First-principles data

According to HSE06-D3(BJ)//r2SCAN+rVV10, the reaction Si2H6(g) + Cl* → SiH3* + SiH3Cl(g) (exchange with a surface group; the two bonds swap partners) at a surface Ge atom next to Si on Si(001)-(2×1):Cl (periodic surface cell, 2.36 nm²) (remark: not checked against measurements; includes a rearrangement after desorption) has an energy required to desorb the gaseous product of -0.06 eV.

According to r2SCAN+rVV10, the reaction O-H* + O-Sn(NMe2)3* → (O)2Sn(NMe2)2* + HNMe2 (later ligand exchange; following O-H* + Sn(NMe2)4 → O-Sn(NMe2)3* + HNMe2; the grafted Sn is bonded to one O and one OH of the surface) on hydroxylated beta-Ga2O3 (010) surface with 5.8 terminal and 5.8 bridging OH groups per square nanometre (periodic surface cell, 1.37 nm²) (remark: not checked against measurements) has an energy required to desorb the gaseous product of 1.66 eV.

At the r2SCAN+rVV10 level, the etch step *Hf + *OH + HF(g) → *Hf-F + H2O(g) (HF turning OH into H2O) on surface-hydroxylated m-HfO2(-111), θ(terminal OH) = 2.3 nm⁻², θ(bridging OH) = 2.3 nm⁻² (1.31 nm^2 surface supercell) (remark: not checked against measurements; a better way to the gas may need less) shows an E_des(product) of 1.21 eV.

According to RPBE//r2SCAN+rVV10, the reaction N-H* + Ta(NMe2)5 → N-Ta(NMe2)4* + HNMe2 (first ligand exchange) on (0001) surface of β-Si3N4 covered by 6.0 NH2 and 6.0 NH per nm² (periodic surface cell, 1.50 nm²) (remark: not checked against measurements; includes a rearrangement after desorption) has an energy required to desorb the gaseous product of -1.89 eV.